Simulation summary

compound; space group; case; functional; remark; result
amorphous Ti54Al36N10; -; melt-quenched; PBEsol; a learned potential made the glass; "closest N···N contact 2.59 Å; minimum N–Al nearest-neighbour separation 1.90 Å; minimum N–Ti nearest-neighbour separation 1.96 Å; closest Al···Al contact 2.45 Å; minimum Al–Ti nearest-neighbour separation 2.47 Å; closest Ti···Ti contact 2.44 Å"
amorphous 5:1:3 indium-gallium-zinc oxide; -; In atom (bonded to 6 O at 2.16 to 2.57 Å), no defects, quench #6; HSE06 on r²SCAN geometries; "such values missed their lab check, which had only other elements; a learned potential made the glass"; C_Q (e²qQ/h) of ¹¹⁵In -154 MHz
BaTiO3; P4mm; tetragonal perovskite structure, in shear on (011) along [100], other stresses relaxed; RPBE; "in r2SCAN the structure is unstable, or nearly so, even before it's strained; the structure may change to another form before the highest stress; past the peak, where the crystal may have given way"; Cauchy shear stress at 11.8% shear strain 5.80 GPa
(101) surface of α-cristobalite SiO2 with 4.9 Q³ silanols/nm²; -; "band of the Si-O stretch of OH bonded to Si (mixed with the motion of the slab's own bonds; the lower in wavenumber of 2 such; 3 modes per cell) at the reacting site after the step O-SiMe3* + MoO2Cl2 → O-MoO2Cl* + SiMe3Cl (earlier: SiMe3(NMe2) binds at O-H and loses NMe2 as HNMe2), A_cell = 1.6 nm²"; rev-vdW-DF2; "such values missed their lab check in r2SCAN+rVV10; the product may have lower forms"; intensity-weighted ⟨ν̃_harm⟩ 899 1/cm
NiF2(110); -; reaction Ni* + 2 F* + H2(g) → Ni vacancy + NiHF(g) + HF(g) at a top Ni atom (originally bonded to 5 F), A = 1.20 nm² per surface cell; rev-vdW-DF2//r²SCAN+rVV10; "r2SCAN+rVV10 missed its lab check on which materials etch; a structure isn't fully relaxed; its electronic state is in doubt"; overall reaction energy per atom removed 5.19 eV
bare monoclinic HfO2(-111); -; "band of the symmetric N-C stretch of CH3 bonded to N (mixed with the Si-O stretch of O bonded to two Hf and Si; the higher in wavenumber of 2 such; one mode per cell) at the reacting site after the step SiMe2(NMe2)2 → SiMe2(NMe2)* + NMe2*, 1.3 nm² cell"; rev-vdW-DF2; "such values missed their lab check in r2SCAN+rVV10; the product may have lower forms"; ω_harm 955 1/cm
ZrHfO4; #7; Ag dopant on a Hf site, total magnetization (μB): 2 for q = +1, 1 for q = 0, metastable minimum for q = 0; r2SCAN; "the same atoms are lower as another defect; the spin is unsure; one charge would lose its carrier to a band; from an extrapolated curve; such values missed their lab check"; "lattice relaxation energy in charge state +1, starting from the relaxed structure of charge state 0 0.53 eV; Huang–Rhys factor S for relaxation in charge state +1 from the geometry of charge state 0 15"
C; #227; Sn-H pair (Sn_C–H_i), ground-state configuration in each charge state; r2SCAN; the pair may not be bound; "P_min (q = 0), lowest principal value of the elastic dipole tensor Pij (P > 0 for expansion) 47.7 eV; P2 (q = 0), elastic dipole tensor eigenvalue with P1 ≤ P2 ≤ P3 (positive for expansion) 55.4 eV; P1 in the 0 charge state (elastic dipole principal values ordered P1 ≥ P2 ≥ P3, positive for dilatation of the crystal) 81.5 eV"